r²SCAN predicts that the lead osmium oxide Pb2OsO5 (Immm) has a mean Bader charge (Pb) of 1.48 e, a mean Bader charge (Os) of 2.48 e and a mean Bader charge (O) of -1.09 e.